{"compound": "Co3Rh", "space_group": "R-3m", "method": "DFT (r2SCAN)", "magnetic moment [μB/atom]": 1.6}
{"compound": "alpha-manganese sulfate", "system": "ferromagnetic", "method": "mBJ", "magnetic moment [μB/atom]": 0.8}
{"compound": "Li4In3FeO8", "space_group": "C2/m", "method": "PBE+U", "magnetic moment [μB/atom]": 0.3}
{"compound": "MnNbO2S2", "space_group": "Pm", "system": "at 8 GPa", "method": "rSCAN", "magnetic moment [μB/atom]": 0.6}
{"compound": "CoOSZn", "space_group": "P3m1", "system": "(0001)-plane biaxial strain: -1.2%", "method": "DFT (PBE)", "magnetic moment [μB/atom]": 0.7}
{"compound": "iron monoantimonide (FeSb)", "space_group": "P6_3/mmc", "method": "DFT-LDA", "remark": "not the ground state", "magnetic moment [μB/atom]": 0.5}
{"compound": "Fe4Ni3Pt", "space_group": "C2/m", "system": "(001)-plane biaxial strain: -1%", "method": "DFT (PBEsol)", "magnetic moment [μB/atom]": 1.6}
{"compound": "CsCl-type AuMn", "system": "(111)-plane biaxial strain: +3%", "method": "DFT (r2SCAN)", "magnetic moment [μB/atom]": 0.0}
{"compound": "O6Pb2SbV", "space_group": "Pmm2", "method": "revPBE", "magnetic moment [μB/atom]": 0.1}
{"compound": "Nb3O13Pt4V", "space_group": "R3m", "method": "DFT (r2SCAN)", "magnetic moment [μB/atom]": 0.1}
{"compound": "GaInMn6N2", "space_group": "P4/mmm", "method": "DFT (PBEsol)", "magnetic moment [μB/atom]": 0.7}
{"compound": "Co3Mn3Pt2", "space_group": "P4mm", "system": "(001)-plane biaxial strain: -1%", "method": "DFT (PBE)", "remark": "not the ground state", "magnetic moment [μB/atom]": 2.1}
{"compound": "FeNiSnZn", "space_group": "P4mm", "method": "rSCAN", "magnetic moment [μB/atom]": 0.7}
{"compound": "CrO4SbSr", "space_group": "Pnma", "method": "DFT (r2SCAN)", "magnetic moment [μB/atom]": 0.4}
{"compound": "AgCsF6V", "space_group": "Imma", "method": "DFT (r2SCAN)", "magnetic moment [μB/atom]": 0.1}
{"compound": "Al5IrNi2Ru", "space_group": "Pmm2", "method": "DFT (PBEsol)", "magnetic moment [μB/atom]": 0.1}
{"compound": "TaTiCo6Al4", "space_group": "Pmm2", "method": "DFT (r2SCAN)", "magnetic moment [μB/atom]": 0.3}
{"compound": "silver chromium disulfide (AgCrS2)", "space_group": "R3m", "system": "opposite spins on successive (10-11) layers", "method": "DFT (PBE)", "magnetic moment [μB/atom]": 0.0}
{"compound": "MnCoPdNi", "space_group": "Pmm2", "system": "-2% biaxial strain in the (001) plane", "method": "DFT (PBE)", "magnetic moment [μB/atom]": 1.6}
{"compound": "Pd3Fe2PtO8", "space_group": "P-1", "method": "PBE+U", "magnetic moment [μB/atom]": 0.7}
{"compound": "Co2CuNi", "space_group": "Cmmm", "method": "PW91", "magnetic moment [μB/atom]": 1.0}
{"compound": "C3GaNb2V2", "space_group": "P6_3/mmc", "method": "DFT (PBE)", "magnetic moment [μB/atom]": 0.0}
{"compound": "Fe4MnV", "space_group": "P-6m2", "system": "(0001)-plane biaxial strain: +3%", "method": "DFT (PBEsol)", "remark": "doubtful", "magnetic moment [μB/atom]": 1.2}
{"compound": "O6Pb2RuTi", "space_group": "I4/m", "system": "uniaxial strain ∥ [001]: +1.6%, transverse dimensions constant", "method": "DFT (r2SCAN)", "magnetic moment [μB/atom]": 0.2}